crystal; space group; method; V/N [Å³/atom]
hexagonal Mo₄Co₃; P6/mmm; SOGGA; 13
orthorhombic Nb₅W₃; Cmmm; r²SCAN+SOC; 17
orthorhombic Pb₃ZnSTe₃; Amm2; PET-OMat-S (machine-learned potential); 33
TaP; I41md; PET-OMAD-S (machine-learned potential); 15